compound, space group, case, functional, remark, γ_surf [J/m2]
(100)-oriented BaMnFeAs2 surface, #119, 3.9 Å film, HSE06 hybrid DFT, doubtful: it includes the strain energy of another functional's geometry, 0.66
(100)-oriented BaAgSi surface, #71, 6.7 Å film, r2SCAN meta-GGA, -, 0.75
(001)-oriented Ti2Nb surface, #139, 17.5 Å film, HSE06 hybrid DFT, doubtful: it includes the strain energy of another functional's geometry, 1.64
(100)-oriented Fe2Ir surface, #12, 8.3 Å film, HISS, doubtful: it includes the strain energy of another functional's geometry, 2.52
(010)-oriented ordered Mg0.5Zn1.5Rh surface, #11, 6.0 Å film, GGA-PBEsol, -, 1.66
(10-11)-oriented IrPd2Sn4 surface, #166, 10.8 Å film, r2SCAN meta-GGA, -, 0.92
(11-20)-oriented Mg2Cd3STe4 surface, #160, 4.5 Å film, PET-MAD-S 1.6 (machine-learned potential), -, 0.25
CaNiO3, R-3c, "(11-20) surface, 5.3 Å film", r2SCAN+rVV10, doubtful: it includes the strain energy of another functional's geometry, 1.23